Computed values

| Formula | Symmetry | System | Functional | no. of unpaired e⁻ (charge +2) | no. of unpaired e⁻ (charge +1) | no. of unpaired e⁻ (charge 0) | no. of unpaired e⁻ (charge -1) | no. of unpaired e⁻ (charge -2) | no. of unpaired e⁻ (charge -3) |
|---|---|---|---|---|---|---|---|---|---|
| wurtzite BeO | P6_3mc | Ge replacing Be | DFT (r2SCAN) | 0.0 | 1 | 0.0 | 1 | 0.0 | 1 |